First-principles data

Task: estimate the rVV10 result for HfVSe3Te (Cm).
Answer: lattice constant a 14.23 Å, lattice constant b 3.654 Å, lattice constant c 6.408 Å, density 6.520 g/cm³, mean distance to the nearest neighbour 2.626 Å and β of the conventional cell 114.8 °

Task: estimate the PBEsol result for Bi_Sb (site 3 of 3) in In6P2AsSb3 (Pm) (substitution level 1/6).
Answer: substitution energy 0.38 eV

Q: What does PET-OMat-S+D3(BJ) (machine-learned potential) give for V_In⁰ in CuInHf2O6 (R3) (40-atom supercell, elemental reference states)?
A: The defect formation energy is 3.33 eV.

Task: estimate the PBEsol result for Au_i⁰ in RbAuS2O8 (P-1) (36-atom supercell, elemental reference states).
Answer: defect formation energy 1.98 eV